First-principles data

TlFe2S2 (Cmcm), (150) surface, ending in S over TlFe2, from the bulk band edges; HSE06; EA 3.52 eV
Nb7Ni6 (R-3m), (10-11) surface, ending in Nb over 2 Ni and, on the other side, ending in Nb over Ni; r²SCAN; averaged surface energy E_surf 2.59 J m-2; mean surface stress (f_xx + f_yy)/2 (tension positive) 3.3 N/m